Simulation summary

- CsRbLi2BrCl3 [Cm]: r²SCAN+rVV10 (remark: doubtful: it includes the strain energy of another functional's geometry) heat of formation -2.16 eV atom⁻¹
- Mg3YZn4 [P4/mmm]: OFR2 heat of formation -0.18 eV atom⁻¹